First-principles data

Calculations on S_O–Zr_Hf in monoclinic HfO₂ (charge state +2, at the O site coordinated by 3 Hf at 2.04–2.14 Å) with r2SCAN yield a q_Bader(O) for one atom 1.9 Å from the defect center of -1.19 e, a q_Bader(O) for one atom 2.3 Å from the defect center of -1.36 e, a q_Bader(O) for one atom 2.4 Å from the defect center of -1.30 e, a q_Bader(O) for one atom 2.5 Å from the defect center of -1.35 e, a q_Bader(Hf) for one atom 2.9 Å from the defect center of 2.62 e and a q_Bader(Hf) for one atom 3.0 Å from the defect center of 2.57 e.
Calculations on an O atom (in C4H10InO3; bonded to O and C) of the adsorbed product of the step O-InEt2* + O3 → O-InEt(OOOEt)* (earlier: InEt3 binds at O-H and loses Et as C2H6) on α-cristobalite SiO2(101) with 4.9 single silanols per nm² (coverage 0.61 per nm²) with r²SCAN on r²SCAN+rVV10 geometries (remark: the product may have lower forms) yield a Bader atomic charge q(O) in the electronic ground state of -0.61 e, an atoms-in-molecules (AIM) charge on O with the core vacancy present and its charge counted of -0.36 e and a Bader electrons gained by the adsorbate upon core-hole creation (overestimates the charge transfer) of 0.12.
With r2SCAN, we obtain for Ca_Zr–Hf_Zr in baddeleyite (ZrO₂) (charge -2, atom: O with 2 Zr at 2.11 to 2.19 Å, 1 Hf at 2.14 Å and 1 Ca at 2.29 Å, 2.1 Å from the defect) a ground-state q_Bader(O) of -1.35 e and a defect-induced change in the Bader charge on oxygen of 0.01 e.